Cd₅ZnSTe₅ (Pmm2) was studied in r2SCAN, where its a-axis length equals 4.507 Å, its b-axis lattice constant equals 4.507 Å and its c equals 19.08 Å.
Within HSE06, a neutral missing selenium atom (next to 2 Al and 1 Ga) in a sheet of GaAlSe₃ (gallium aluminum selenide) (60-atom cell, chemical potentials of the pure elements) (remark: doubtful: it includes the strain energy of another functional's geometry) is found to have a formation energy of 2.6 eV.
Within AM05, CaInN (P4/nmm) is found to have a density of states within about 0.4 eV of the Fermi energy of 0.112 states/eV per atom.
Within r2SCAN+SOC, the (100) surface of HfNbAg (P4/nmm) (5.1 Å film) (remark: doubtful: it includes the strain energy of another functional's geometry) is found to have a γ_surf of 2.0 J m⁻².
MgAuCu2 (P4/mmm) was studied in PBEsol, where its density of states within about 0.4 eV of the Fermi energy equals 0.316 states/eV per atom.
Within r2SCAN, a neutral zinc self-interstitial in Cr₄ZnGaS₈ (chromium zinc gallium sulfide) (I-4m2) (28-site supercell) is found to have a largest host-atom relaxation distance of 1.712 Å.
Within r2SCAN, In7AlAs5Sb3 (Pm) is found to have an a-axis length of 7.630 Å, a b-axis lattice constant of 4.405 Å and a c of 14.58 Å.
A gallium substitutional on aluminum (site 6 of 6) in Al₆N₂P₃As (Cm) (substitution level 1/18) was studied in PBEsol, where its energy of substitution equals 0.7 eV.
Within PET-OMat-S (machine-learned potential), ordered Mg₀.₂Hg₀.₄Zn₀.₄Te (I-4m2) is found to have a polycrystalline shear modulus in the Voigt-Reuss-Hill approximation of 15.64 GPa, a Young's modulus (Voigt–Reuss–Hill average) of 41.01 GPa, a single-crystal elastic constant C11 of 60.70 GPa, a single-crystal elastic constant C12 of 17.20 GPa, a single-crystal elastic constant C13 of 30.07 GPa and a single-crystal elastic constant C33 of 49.26 GPa.
Within r2SCAN, the (11-20) face of Mg₂NiO₃ (magnesium nickel oxide) (P-3m1) (4.5 Å thick film) is found to have a magnetization M of 0.2 μB/atom.
Within r2SCAN, a Cs₂GeF₂Cl₄(100) slab (I4/mmm) (14.0 Å thick film) is found to have an EA of 3.4 eV.
Within PBEsol, a neutral missing yttrium atom in intermetallic Y₃AgIn₅ (P31m) (27-site supercell) is found to have a density of states within about 0.4 eV of the Fermi energy of 0.432 states/eV per atom.